With PBE+D3(BJ), we obtain for In₂SeS (space group P3m1) (4.5 GPa) a lowest zone-centre optic mode frequency (negative when imaginary) of 33.27 cm^-1.